Simulation summary

r2SCAN+SOC predicts that Cu2ZnSnS4 (P-42m) has an energy per atom referenced to the I-4 structure of 3.46 meV per atom.